2H-SiC, +0.8% isotropic strain within the (0001) plane
functional: PBEsol
unit cell dimension a: 3.102 Å
cell length c: 5.042 Å
theoretical density: 3.169 g/cm3
nearest-neighbor distance averaged over all atoms: 1.896 Å
minimum first-shell coordination distance d$_{min}$ of C: 1.896 Å
longest C–neighbour distance in the first coordination sphere: 1.900 Å
experimental value: unstrained SiC (2H wurtzite, P63mc): density = 3.2 g/cm³ (single crystal, X-ray density, X-ray diffraction); unstrained SiC (α, hexagonal, P63mc): a = 3.082, c = 5.039 Å

CaPd$_2$Si$_2$ in I4/mmm
functional: PBEsol
C$_{33}$: 189.9 GPa
C$_{44}$: 54.64 GPa
ν$_{VRH}$: 0.335
isotropic aggregate V$_P$: 5.359 km s⁻¹
polycrystalline transverse sound velocity: 2.671 km s⁻¹
Debye temperature derived from elastic moduli: 346.6 K

β-CoGa
functional: r2SCAN
density of states within about 0.2 eV of the Fermi energy: 0.523 states/eV per atom
average v$_F$: 2.629 10⁵ m/s
free-carrier plasma energy averaged over all directions: 4.072 eV
⟨ρλ⟩ (orientational average): 15.78 10⁻¹⁶ Ω m²

RhTe in P6$_3$/mmc
functional: r2SCAN
formation enthalpy: -0.3 eV/atom